Simulation summary

| Crystal | System | Theory | Remark | Result |
|---|---|---|---|---|
| gas-phase reaction Rh(Me-amd)(cod) + H2 → RhH(cod) + HMe-amd | Me-amd: N,N'-dimethylacetamidinato, cod: 1,5-cyclooctadiene | transition-state theory on r2SCAN-D4//PBE0-D3(BJ) | not checked against measurements; the saddle lies below the separated products; oxidative addition wasn't searched | common logarithm of the pseudo-unimolecular rate constant in s⁻¹ at 200 °C with the co-reactant at 100 Pa -5.1; common logarithm of the pseudo-unimolecular rate constant in s⁻¹ at 300 °C with the co-reactant at 100 Pa -2.3; common logarithm of the pseudo-unimolecular rate constant in s⁻¹ at 400 °C with the co-reactant at 100 Pa -1.4 |
| TiN(111), with a full layer of O in the places of the next N, and H on one O in three | surface Ti atom (bonded to 2 O and 3 N, and to O of the adsorbate; 1.1 Å below the adsorbate-free surface's top heavy atom; one of 2 alike) beside adsorbed atomic O, coverage 1.08 per nm² | r2SCAN+rVV10 | an idealized termination; a bond of the surface opens | min. Ti-O bond distance 1.98 angstrom; longest Ti–O bond 2.02 angstrom; min. Ti-N bond distance 2.07 angstrom; longest Ti–N bond 2.11 angstrom; bond length between surface Ti and adsorbate O 2.04 angstrom |
| a-Ta2O5 | reaction Ta-O + H2O → Ta-OH + H-O of one molecule with one Ta-O bond, for one representative 2.07 Å Ta–O bond, attacked Ta coordinated by 6 O, leaving O by 3 Ta, at 106° and 106° to the breaking bond | r2SCAN+rVV10 | a learned potential made the glass; other bonds change too; the attacked bond doesn't fully break | ZPE(TS) − ZPE(free gas) − ZPE(empty glass) 0.03 eV; ZPE(products) − ZPE(free reactant molecule) − ZPE(empty glass) 0.12 eV |
| the bcc Mo(110) / about 10 Å of melt-quenched TaN / fcc Cu(111) junction | the lowest in energy of 3 small samples, listed from the bottom up, matched at 11:14 surface cells, strained by up to 1.7%, each crystal's close-packed rows turned from the last one's by 4° | r2SCAN + Landauer transport | this method missed its lab check on sharp joins of pure metals; a learned potential made the glass | areal resistance 4.41 fΩ m²; R̄ (incident from bottom Mo) 83.6 %; 1 − T̄ for electrons incident from the upper Cu (T̄ = mean transmission probability) 83.1 %; Landauer conductance per unit area 0.1888 ×10¹⁵ S/m² |
| polar o-Hf0.5Zr0.5O2 with 3.12% of the cations replaced by Mg and 1.56% of the O sites left vacant as compensation | on a (111) polar-phase template at -3% epitaxial strain, in its own energetically favored orientation, one Zr16Hf15MgO63 quasirandom configuration | r2SCAN+rVV10 | - | cell volume divided by the number of cation sites 32.43 Å3; mean of the two in-plane normal stresses (positive in tension) -12.5 GPa |
| fluorinated α-Al2O3(0001) with 10.2 F/nm² | reaction Al* + 3 F* + 2 H(Me2amd)(g) → Al vacancy + AlF(Me2amd)2(g) + 2 HF(g) (Me2amd = N,N'-dimethylacetamidinate) at a top Al atom (originally bonded to 3 F and 3 O), 1.37 nm² cell of a rebuilt version of the surface | HSE06-D3(BJ)//r2SCAN+rVV10 | r2SCAN+rVV10 missed its lab check on which materials etch; the starting site has a lower form; the surface has many rebuilt forms, and lower ones may exist | net reaction energy per atom removed 4.60 eV |
| amorphous Ga2O3 | O atom (bonded to 3 Ga; 2.72 Å from the defect) at interstitial H (charge +1; as a hydroxyl; nearest metals Ga at 2.4 Å, Ga at 2.6 Å, Ga at 2.6 Å, Ga at 3.1 Å and Ga at 3.4 Å) | DFT (r2SCAN) | not checked against measurements; a learned potential made the glass; includes a lasting rearrangement of the glass; without the cell's charged background, about 0.2 eV higher per unit of positive charge; with the core hole its sign may differ | initial-state O 1s core-level binding energy shift relative to the O average in the defect-free film 0.25 eV; change in the atom's initial-state O 1s binding energy on introducing the defect 0.12 eV |
| the reaction SiFCH3* → CH3* + SiF* on Si-terminated IrSi(011) (axes b < a < c) | - | r2SCAN+rVV10//rev-vdW-DF2 | the same calculation in rev-vdW-DF2 missed its lab check | activation barrier relative to the adsorbed reactant 0.94 eV |